DFT results

With r²SCAN, we obtain for La3Rh4Sn4 (I-43m) a Sn 5s orbital occupancy per atom of 1.4, a DOS-weighted average of E − EF over occupied Sn 5s states of -8.06 eV, a Sn 5p orbital occupancy per atom of 2.6 and a DOS-weighted average of E − EF over occupied Sn 5p states of -3.04 eV.
Calculations on SnPtP (P2_1/c) with r²SCAN yield a P 3p orbital occupancy per atom of 3.6 and a DOS-weighted average of E − EF over occupied P 3p states of -4.12 eV.
With r²SCAN, we obtain for Rh2PrB2C (I4/mmm) a Pr 5d orbital occupancy per atom of 1.8, a DOS-weighted average of E − EF over occupied Pr 5d states of -2.98 eV, a Rh 4d orbital occupancy per atom of 8.2, a DOS-weighted average of E − EF over occupied Rh 4d states of -2.51 eV, a B 2p orbital occupancy per atom of 2.4 and a DOS-weighted average of E − EF over occupied B 2p states of -4.30 eV.
With r²SCAN, we obtain for SrSi7P10 (P1) a Si 3p orbital occupancy per atom of 2.5, a P 3p orbital occupancy per atom of 3.8 and a phosphorus 3p band centre (filled states only, valence band top at zero) of -3.26 eV.